{"compound": "Ir2ErLa", "space_group": "P4/mmm", "method": "PBEsol", "mass per unit volume [g/cm^3]": 14.09, "formation energy ΔE_cp relative to the most competing phases [meV/atom]": 101, "electronic DOS g(E_F) [per eV per atom]": 0.42}
{"compound": "ZnSiN2(100)/hexagonal GaN(10-10) heterojunction", "method": "r2SCAN+rVV10 with HSE06 band edges", "VBM of ZnSiN2 relative to GaN [eV]": -0.513, "CBM of ZnSiN2 relative to GaN [eV]": 1.17}
{"compound": "Zr2Te", "space_group": "P-62m", "method": "r2SCAN", "formation enthalpy [eV/atom]": -0.63}
{"compound": "Ba3TiO6", "space_group": "R3c", "method": "r2SCAN", "incompressibility [GPa]": 60}
{"compound": "LaCuO3(01-12) deposited on Yb(100)", "method": "r2SCAN+rVV10", "W_sep [J m-2]": 6.88, "minimum distance across the interface d_min [Å]": 2.14}
{"compound": "LuNbO4(110)/As2Te3(001) heterojunction", "method": "r2SCAN+rVV10 with HSE06 band edges", "VBM of LuNbO4 relative to As2Te3 [eV]": -2.51, "CBM of LuNbO4 relative to As2Te3 [eV]": 2.03}
{"compound": "In3CdGeN5", "space_group": "P21", "method": "HSE06", "calculated E_g^dir [eV]": 1.11, "calculated SOC-corrected band gap [eV]": 1.11}
{"compound": "CaO(100) deposited on SnO2(100)", "method": "r2SCAN+rVV10", "W_sep [J m-2]": 0.525, "minimum distance across the interface d_min [Å]": 2.61, "interfacial dipole [eV]": -1.54}
{"compound": "P63/mmc WSe2(0001) on Cmcm BaPdS2(110), fit 2", "method": "r2SCAN+rVV10 with HSE06 band edges", "VBM of WSe2 relative to BaPdS2 [eV]": -0.333, "CBM of WSe2 relative to BaPdS2 [eV]": -0.120}
{"compound": "Fm-3m Ag(100) on Fm-3m SrS(100)", "method": "r2SCAN+rVV10 with HSE06 band edges", "remark": "this method failed a lab check: a barrier's change between two metals on one substrate", "electron barrier height [eV]": 1.07, "hole barrier height [eV]": 2.35}
{"compound": "Cmm2 V2MoO8(010) on P42/nmc HfO2(101)", "method": "r2SCAN+rVV10", "W_sep [J m-2]": 1.57, "minimum distance across the interface d_min [Å]": 1.83, "interfacial dipole [eV]": 0.607}
{"compound": "Ir(100) deposited on ZrAl3(001), fit 2", "method": "r2SCAN+rVV10", "W_sep [J m-2]": 7.02, "minimum distance across the interface d_min [Å]": 2.46, "ΔΦ (Ir relative to ZrAl3) [eV]": 1.45}